The reaction GeCl2(g) → GeCl2* (addition to dangling bonds; the Ge atom bridges the two sites) at two neighbouring rebonded atoms at a step's foot (bare Si and bare Si) on stepped silicon (001)-(2×1) surface, rebonded SB edge structure, all other surface sites capped by H (4.73 nm² surface cell) was studied in r2SCAN+rVV10 (remark: this method missed its lab check on barriers; no saddle was found; other bonds change too), where its activation barrier (from the adsorbed state) equals 0.37 eV.
Within r2SCAN, an O atom (bonded to 1 Ga and 3 Zn; 2.76 Å from the defect) at interstitial H (charge -1; as H on metal; nearest metals Zn at 1.7 Å, Zn at 1.8 Å, Zn at 2.4 Å, Zn at 2.6 Å and Zn at 2.6 Å) in amorphous In-Ga-Zn oxide (In:Ga:Zn = 1:1:4) (remark: not checked against measurements; a learned potential made the glass; usually not the lowest form at this charge; without the cell's charged background, about 0.2 eV higher per unit of positive charge; with the core hole its sign may differ) is found to have an initial-state O 1s binding-energy shift (relative to its element's mean in the defect-free film) of 0.58 eV and an initial-state O 1s binding-energy shift (relative to the same atom without the defect) of -0.14 eV.
The band of the antisymmetric Hf-O stretch of O bonded to three Hf (mixed with the skeletal bend at Hf bonded to seven O; one mode per cell) at the reacting site after the step HfCl4 → HfCl3* + Cl* on bare monoclinic HfO2(-111) (1.3 nm² cell) was studied in PBEsol (remark: such values missed their lab check in r2SCAN+rVV10; the product may have lower forms), where its harmonic wavenumber equals 681 cm-1.
Within r2SCAN+rVV10, CH2F2 adsorbed on bare cubic TaN(100), distorted (coverage 0.65 per nm², intact) (remark: the thin slab distorts; the surface is metastable, as it has a lower form) is found to have a deformation energy of the surface of 0.02 eV, a deformation energy of the adsorbate of 0.02 eV, an interaction energy of the deformed adsorbate and surface of -0.66 eV, a nonlocal dispersion term of the adsorption energy of -0.26 eV, a zero-point energy change on adsorption of 0.04 eV and a highest harmonic wavenumber of the adsorbate of 3170 cm-1.
The reaction O-H* + Hf(MeCp)2Me2 → O-Hf(MeCp)Me2* + MeCpH (Hf(MeCp)2Me2 = dimethylbis(methylcyclopentadienyl)hafnium) on hydroxylated monoclinic ZrO2(-111) with 4.5 bridging OH nm⁻² (1.33 nm² supercell) was studied in HSE06-D3(BJ)//r2SCAN+rVV10 (remark: r2SCAN+rVV10 missed its lab check on barriers; a lower path may exist), where its activation barrier (from the adsorbed state) equals 1.08 eV and its transition-state energy (relative to the separated reactants) equals -0.28 eV.
Within RPBE//rev-vdW-DF2, SiI2 adsorbed on Si-terminated TaSi2(10-12) (remark: the same calculation in rev-vdW-DF2 missed its lab check on binding energies; some starts fell apart, so it may be short-lived) is found to have a harmonic free energy of adsorption at 10 Pa (200 °C) of 0.01 eV, a harmonic free energy of adsorption at 10 Pa (300 °C) of 0.28 eV and a harmonic free energy of adsorption at 10 Pa (400 °C) of 0.55 eV.
Mn on the Sc site at the Σ5 (310)[001] symmetric tilt grain boundary of L1_2 Al3Sc (with 1.89 solute atoms per square nanometre) was studied in r2SCAN + Landauer transport (remark: this method missed its lab check on pure metals' clean boundaries; what a magnetic solute adds depends strongly on the functional; may not be converged), where its specific resistance of one spin channel alone (spin up) equals 4.72 fΩ m² and its specific resistance of one spin channel alone (spin down) equals 3.87 fΩ m².
a 4-atom Pt cluster on the bare AlN(10-10) surface (lowest-energy structure found, unreacted with the surface) was studied in rev-vdW-DF2 (remark: the same calculation in r2SCAN+rVV10 missed its lab check; a larger cell may hold a lower, longer shape; the program warned about an electronic state), where its binding energy per atom against free atoms (positive if bound) equals 4.86 eV.
Within PBEsol on rescaled r2SCAN geometries (VASP), Sn on As's site at the coherent twin boundary on (111) in GaAs (space group F-43m) (a rotation twin, charge -1) (remark: not checked against measurements; uncertain by about 0.005 eV from the potential step across the fault) is found to have a segregation energy (on the site nearest the fault plane, negative if bound, from the side of the polar fault on which the guest's energy is lower) of -0.008 eV.
Within r2SCAN, the F-decorated dangling bond on an As atom bonded to two Ga and one In near the interface between Al2O3 and the In0.5Ga0.5As(110) substrate (1.0 Å into the In0.5Ga0.5As from interface 2, lower (110) face of In0.5Ga0.5As against Al2O3) (remark: one site in one model; the site was built around H, so may be tight; a lower structure may be missing; the passivant doesn't stay bonded at the defect; the defect moves or rebonds away from this site; its depth differs with its charge; not checked against measurements) is found to have a binding energy (positive if bound) relative to interstitial F 8.0 Å into the In0.5Ga0.5As (Fermi level at the VBM of In0.5Ga0.5As) of 0.15 eV.
the complexation reaction [VF5(H2O)]²⁻ + F⁻ = [VF6]³⁻ + H2O in water was studied in ωB97M-V/C-PCM//B3LYP-D4 with no outer waters (remark: the same calculation in ωB97M-V/SMD missed its lab check), where its log10 of the binding constant at 25 °C equals 5.2.
Within ωB97M-V//ωB97X-D3(BJ), the gas-phase silylation RhCl(PF3)2 + SiH2Cl2 → Rh(SiHCl2)(PF3)2 + HCl is found to have a Eckart tunneling factor at the highest transition state (100 °C) of 1, a Eckart tunneling factor at the highest transition state (200 °C) of 1, a Eckart tunneling factor at the highest transition state (300 °C) of 1 and a Eckart tunneling factor at the highest transition state (400 °C) of 1.